Q: What does r²SCAN give for La$_{3}$ScS$_{6}$ in Pnnm?
A: The La-projected ⟨ω$_{ph}$⟩ is 112 1/cm, the Sc-projected ⟨ω$_{ph}$⟩ is 200 1/cm and the S-projected ⟨ω$_{ph}$⟩ is 218 1/cm.

Task: estimate the r²SCAN result for La$_{13}$Gd$_{3}$O$_{24}$ in C2.
Answer: mean on-site interatomic force constant (IFC) for La 202 N/m, mean on-site interatomic force constant (IFC) for Gd 211 N/m and mean on-site interatomic force constant (IFC) for O 118 N/m

Q: What does r²SCAN give for Ba$_{3}$ScRhO$_{6}$ in R$\bar{3}$c?
A: The Frohlich constant for electrons is 3.88, the electron-polaron binding energy E$_{b}$ is 204 meV and the mean longitudinal optical phonon energy is 50 meV.

Task: estimate the GGA-PBEsol result for Ca$_{2}$Ni$_{7}$P$_{4}$ in Pmn2$_{1}$.
Answer: relative increase in electrical resistivity with temperature at 300 K 0.39 % per K, ρ(77 K) 10 μΩ-cm, electrical resistivity ρ at 300 K of a 8 nm wire oriented along the most favourable of the three axes 57 μΩ-cm, current-weighted electron mean free path at 300 K 3.1 nm, Drude scattering time τ at 300 K 15 fs and Wiedemann–Franz estimate of κ$_{e}$ at T = 300 K 8.5 W/(m K)

Task: estimate the r2SCAN + spin-orbit coupling result for conduction electrons in Na$_{2}$CdSn in P6$_{3}$/mmc (remark: The undoped crystal's own electrons and holes change the coefficient by 10 μV/K or more up to 10²⁰ per cm³ at 300 K, up to 10²⁰ at 600 K and up to 10²⁰ at 900 K, and the second set's often at heavier doping and lower temperature too. Those values, of which some even have their sign reversed, hang on the overlap, and on giving electrons and holes the same relaxation time. r2SCAN can close a real gap. HSE06 gives these bands no gap).
Answer: maximum power factor divided by relaxation time at 300 K 9.3 ×10¹⁰ W/(m K² s), maximum power factor divided by relaxation time at 600 K 28 ×10¹⁰ W/(m K² s) and maximum power factor divided by relaxation time at 900 K 49 ×10¹⁰ W/(m K² s)

Task: estimate the r²SCAN result for Ba$_{3}$Sc$_{2}$O$_{5}$Te in P4/mmm (T = 300 K).
Answer: cubic anharmonicity of the forces at classical thermal amplitudes as a percentage of the harmonic term 15, four-phonon percentage of the total scattering rate of heat-carrying phonons 10 and percentage contribution of tunneling to thermal conductivity 6

Q: What does r²SCAN give for wurtz-stannite Cu$_{2}$CdSiSe$_{4}$?
A: The slope of E$_{g}$(T) at T = 300 K is -0.24 meV/K, the zero-point motion correction to the bandgap is -59 meV, the band gap renormalization at 300 K is -104 meV, the E$_{g}$(300 K) − E$_{g}$(0 K) is -45 meV and the directionally averaged high-frequency permittivity is 8.20.

Task: estimate the r2SCAN+rVV10 result for MnFeSe$_{2}$ in P$\bar{4}$m2 (T = 300 K).
Answer: κ$_{L}$ along a in a single 100 nm grain 6.7 W/(m K), b-axis lattice thermal conductivity of a single 100 nm grain 6.7 W/(m K) and intragranular κ$_{lat}$ along the c axis (grain size 100 nm) 1.1 W/(m K)